First-principles data

## Al(dmap)(CH3)2 adsorbed on Al/Ni-terminated NiAl(110), dmap: 1-dimethylamino-2-propoxide
RPBE//rev-vdW-DF2 results
remark: the same calculation in rev-vdW-DF2 missed its lab check
adsorption energy E_ads (negative = bound): 0.23 eV
ΔEf (vs. Al(s), CH4(g), H2O(g), NH3(g), H2(g)): 6.03 eV

## the aqueous conversion of [Zn(C2H4O7P2)(H2O)3]²⁻ (distorted trigonal bipyramidal, singlet, ligand bound by 2 phosphoryl O, protonated at alcohol O) to [Zn(C2H5O7P2)(OH)(H2O)]²⁻ (tetrahedral, singlet, ligand bound by 2 phosphoryl O, protonated at alcohol O and phosphoryl O), balanced by liquid water; ligand, in any protonation state: 1-hydroxyethane-1,1-diphosphonate
r2SCAN-D4/SMD//B3LYP-D4 with no outer waters results
remark: not checked against measurements
standard free energy change ΔG° at 25 °C: -11.1 kJ/mol

## otherwise adsorbate-free Si(001)-(2×1), reaction SiH2* → SiH* + H* (decomposition of an adsorbed fragment; the group's H moves to a surface Si atom that is two bonds from its site) bridging the two atoms of one dimer (Si and Si), in-plane supercell area 2.36 nm²
r2SCAN+rVV10 results
remark: this method missed its lab check on barriers; the path was followed in a higher electronic state
activation energy barrier (Ea): 1.10 eV
ΔE‡_rev: 1.03 eV

## a-Al2O3 with a surface OH coverage of 7.2 per nm², W(CO)6 adsorbed on a full inhibitor layer of (dimethylamino)trimethylsilane (bound by SiMe3(NMe2) + H* → SiC3H9* + C2H7N; 2.7 per nm²), less one molecule per cell,, A = 1.11 nm², P = 10 Pa
transition-state theory on optB88-vdW//r2SCAN+rVV10 results
remark: not checked against measurements; one patch of a glass that a learned potential made; the slab has a lower form; with estimated vibrations
log10 of the fractional coverage of physisorbed or chemisorbed intact molecules in equilibrium with the gas at 250 °C, not counting reactions: -5.2

## PtI2* -> PtI* + I* on PtSi(011) with Si termination, in the b < a < c setting
optB88-vdW//rev-vdW-DF2 results
remark: the same calculation in rev-vdW-DF2 missed its lab check
ETS − EIS, with the adsorbed reactant as initial state: 0.28 eV

## gaseous MoSCl2⁻, quartet, anion of: dichlorosulfidomolybdenum
r2SCAN-D4//ωB97X-D3(BJ) results
remark: the doublet is spin-contaminated, so the true gap may differ much
electronic energy difference E(doublet) − E(quartet): 0.32 eV

## molecule of O2 occupying an interstice in an amorphous oxide of In and Zn in the atomic ratio 1:2, averaged over sites bordering voids
HISS results
remark: a learned potential made the glass; not checked against measurements, and a related check on crystals missed
effective U parameter (correlation energy): 0.47 eV

## vacuum-separated Hf0.5Zr0.5O2 (001) slab containing 6 cation layers and constructed from the monoclinic structure (space group P21/c), Hf and Zr on alternating planes, each surface covered with 2 NH3 per 27 Å² cell
r2SCAN+rVV10 results
remark: not checked against measurements; sensitive to the arrangement of H
magnitude of the vacuum-level step across the film: 0.18 eV
IE shift vs. bare film (from bulk Ev, avg. of both faces): -3.08 eV

## N-doped Si (Fd-3m, 3.9×10²⁰ cm⁻³, 0.781 at.% substitutional N), periodically repeated neutral impurity with 3m point symmetry, at the pure host's r2SCAN lattice constants, SOC not included
TASK on r2SCAN geometries results
remark: not checked against measurements; another form is close in energy, and other methods may prefer it
dopant-induced VB edge shift (host-core reference): -0.013 eV
spectral weight retained by the valence band edge: 94 %
proportion of the VBM wavefunction residing on N: 1.0 %
valence band edge spin splitting (minority minus majority): -0.011 eV

## near-interfacial In DB backed by one O and two P in the HfO2/InP(001) heterostructure (In-terminated substrate), 0.9 Å into the InP from interface 2, the lower cation-terminated (001) face of InP against HfO2, total charge +1, reaction: In-H + H in a bond of the channel → bare In + H2
r2SCAN + harmonic transition-state theory results
remark: one path at one site in one model; the bonds that change differ from those named; the products have a lower arrangement; only H's modes are counted; no tunnelling; not checked against measurements
reverse H/D kinetic isotope effect at 125 °C: 4.0
reverse H/D kinetic isotope effect at 400 °C: 2.7

## Si vacancy near the Si3N4/Si(001) interface, distance from interface 1 into the Si: 3.8 Å
HISS results
remark: one site in one model; a metastable level in HSE06; the defect moves or rebonds away from this site; includes a wider rearrangement of the stack; the same calculation in HSE06 missed its lab check
thermodynamic charge-state transition energy (+1/0) from the top of the silicon valence band: 0.22 eV

## free pair of neutral molybdenum and lanthanum atoms, lowest state identified, spin-unrestricted SCF
scalar-relativistic MP2 results
remark: unlike r2SCAN's
Nα − Nβ at R = 2 Å: 1

## the gas-phase ligand exchange RhCp(CO)2 + AlCl3 → RhCl(CO)2 + AlCpCl2
ωB97M-V//ωB97X-D3(BJ) results
remark: not checked against measurements
298 K enthalpy of the transition structure for elementary step 1 of 2 on the singlet PES relative to infinitely separated reactants: 13.7 kJ/mol

## the reaction Rh(C2H4)2* → Rh(C2H4)* + C2H4* on Rh(211)
harmonic transition-state theory on rev-vdW-DF2 results
remark: this method missed its lab check on barriers; a pose with a barely broken bond is lower; the barrier may be too low, as DFT didn't follow the whole path; an earlier saddle may be higher
base-10 logarithm of the forward reaction rate constant in s⁻¹ at 200 °C: 8.5
base-10 logarithm of the forward reaction rate constant in s⁻¹ at 300 °C: 9.2
base-10 logarithm of the forward reaction rate constant in s⁻¹ at 400 °C: 9.7

## corundum-type Ga2O3, silver-for-gallium substitution
r2SCAN with HSE06 band edges results
remark: less sure for a partly filled d or f shell; the host's gap may be too narrow
charge-state transition level (1−/2−) referenced to the VBM: 3.39 eV
charge-state transition level (1−/2−) under the CBM: 1.25 eV

## pristine Mo(110), reaction [C2H5O]* + Ru(tmm)(CO)3 → [C2H5O]Ru(tmm)(CO)2* + CO (Ru(tmm)(CO)3 = tricarbonyl(trimethylenemethane)ruthenium) at a full inhibitor layer of ethanol (bound by EtOH → C2H5O* + ½ H2; 5.9 per nm²), less one molecule per cell,, A = 1.54 nm², P = 10 Pa
transition-state theory on optB88-vdW//r2SCAN+rVV10 results
remark: not checked against measurements; a lower path may exist; from a constrained structure, not a true saddle; the reference layer relaxed to a lower form; the top may be a constrained point on the way into the layer; with estimated vibrations
log10(k/s⁻¹) from the adsorbed state at 250 °C: 3.5